DFT results

- Ga2AlAs3 (space group Pm): r²SCAN ρ 4.751 g/cm³, mean nearest-neighbour distance 2.453 Å, length of lattice vector a 6.942 Å, b-axis length 4.013 Å, length of lattice vector c 9.817 Å, conventional-cell β 90.07 deg
- HfSi2N4 (space group R3m): LDA ρ 6.982 g/cm³, mean nearest-neighbour distance 1.859 Å, length of lattice vector a 5.720 Å, length of lattice vector c 14.64 Å, average bond length from Hf to its 4 closest atoms 2.046 Å
- SnPb5Cd2Se2Te6 (space group Fmmm): GGA-PBEsol ρ 7.946 g/cm³, mean nearest-neighbour distance 3.050 Å, length of lattice vector a 8.801 Å, b-axis length 12.52 Å, length of lattice vector c 17.48 Å, average bond length from Pb to its 6 closest atoms 3.131 Å
- Bi2Sb4Te5Se (space group P3m1): PBE+D3(BJ) ρ 7.196 g/cm³, mean nearest-neighbour distance 3.026 Å, length of lattice vector a 4.306 Å, length of lattice vector c 23.31 Å, average bond length from Bi to its 3 closest atoms 3.023 Å, average bond length from Sb to its 3 closest atoms 3.004 Å
- AlInN2 (space group P3m1): GGA-PBE ρ 5.317 g/cm³, mean nearest-neighbour distance 1.967 Å, average bond length from Al to its 4 closest atoms 1.971 Å, average bond length from In to its 4 closest atoms 2.137 Å
- LaScTa2O8 (space group Cm): GGA-PBEsol ρ 7.022 g/cm³, mean nearest-neighbour distance 1.976 Å, length of lattice vector a 14.95 Å, b-axis length 3.889 Å, length of lattice vector c 5.494 Å, conventional-cell β 94.10 deg
- Cs3Sn2PbI9 (space group P-3m1): r²SCAN ρ 4.479 g/cm³, mean nearest-neighbour distance 3.377 Å, length of lattice vector a 8.853 Å, length of lattice vector c 10.84 Å, average bond length from Sn to its 6 closest atoms 3.111 Å, average bond length from Pb to its 6 closest atoms 3.169 Å
- Zn3CdS4 (space group P-43m): GGA-PBEsol ρ 4.427 g/cm³, mean nearest-neighbour distance 2.352 Å, length of lattice vector a 5.472 Å, average bond length from Cd to its 4 closest atoms 2.485 Å, average bond length from Zn to its 4 closest atoms 2.333 Å
- YCo4Ni (space group Cmmm): GGA-PBEsol ρ 8.068 g/cm³, mean nearest-neighbour distance 2.446 Å, length of lattice vector a 4.735 Å, b-axis length 8.580 Å, length of lattice vector c 3.884 Å, average bond length from Ni to its 6 closest atoms 2.453 Å
- HfZr2Ti3NiAl2 (space group Amm2): GGA-PBEsol ρ 6.446 g/cm³, mean nearest-neighbour distance 2.666 Å, length of lattice vector a 3.165 Å, b-axis length 13.20 Å, length of lattice vector c 7.611 Å, average bond length from Hf to its 2 closest atoms 2.841 Å
- Li4GeS3O (space group Cmc21): GGA-PBE ρ 2.375 g/cm³, mean nearest-neighbour distance 2.065 Å, length of lattice vector a 9.503 Å, b-axis length 8.784 Å, length of lattice vector c 7.122 Å, average bond length from O to its 5 closest atoms 2.014 Å
- BaSr3Sn4O12 (space group Im-3m): GGA-PBEsol ρ 6.515 g/cm³, mean nearest-neighbour distance 2.207 Å, length of lattice vector a 8.163 Å, average bond length from Ba to its 12 closest atoms 2.915 Å, average bond length from Sr to its 12 closest atoms 2.876 Å
- lithium aluminum diselenide (space group Cm): GGA-PBE ρ 3.347 g/cm³, mean nearest-neighbour distance 2.382 Å, average bond length from Se to its 4 closest atoms 2.496 Å
- Cs2CdHgCl6 (space group Fm-3m): GGA-PBE ρ 4.255 g/cm³, mean nearest-neighbour distance 2.891 Å, length of lattice vector a 10.73 Å, average bond length from Cd to its 6 closest atoms 2.659 Å, average bond length from Hg to its 6 closest atoms 2.706 Å
- CoPd3Si8 (space group Pmmm): r²SCAN ρ 5.590 g/cm³, mean nearest-neighbour distance 2.378 Å, length of lattice vector a 3.898 Å, b-axis length 5.805 Å, length of lattice vector c 7.915 Å, average bond length from Pd to its 8 closest atoms 2.485 Å
- Ba6N2AsP (space group Fm-3m): r²SCAN ρ 5.065 g/cm³, mean nearest-neighbour distance 2.921 Å, length of lattice vector a 10.79 Å, average bond length from As to its 12 closest atoms 3.815 Å, average bond length from P to its 12 closest atoms 3.815 Å